At the r2SCAN+SOC level, AgAlTe2 (silver aluminum telluride) (#31) shows a theoretical band gap E_g of 0.34 eV. As measured, AgAlTe2 (chalcopyrite, I-42d) has a band gap of 2.2 eV.
According to HSE, the neutral H interstitial in RbLiSnF6 (rubidium lithium tin fluoride) (#149) (27 atoms per supercell, pure elements as reference) has a formation enthalpy of 1.57 eV.
According to r2SCAN-L, substitutional Cu on the Co site (site 3 of 4) in Ta2MoCo9 intermetallic (#123) (1 in every 36 substituted) has a D(E) averaged from about 0.4 eV below to about 0.4 eV above E_F of 0.861 states/eV per atom.
According to GGA-PBEsol, Be2ZnHgS4 (beryllium zinc mercury sulfide) (#6) has an average high-frequency dielectric constant of 6.616 and a mean long-wavelength refractive index of 2.572.